Computed values

compound; space group; theory; result
As1 Ba24 Bi15 O64; R3m; r2SCAN; "density 6.54 g/cm³; energy above competing phases 95 meV/atom; cohesive energy 4.53 eV/atom"
C1 Sn3 Zr5; P63/mcm; r2SCAN+rVV10; "density 7.59 g/cm³; energy above competing phases -22 meV/atom; cohesive energy 6.14 eV/atom; states at Fermi level 0.63 per eV per atom"
Al1 As3 Ge1 Zn1; Cm; r2SCAN+rVV10; "density 4.80 g/cm³; energy above competing phases 20 meV/atom; cohesive energy 3.44 eV/atom"
Ge1 O5 Sn1 Sr1; P-1; r2SCAN; "density 5.50 g/cm³; energy above competing phases -21 meV/atom; cohesive energy 5.15 eV/atom"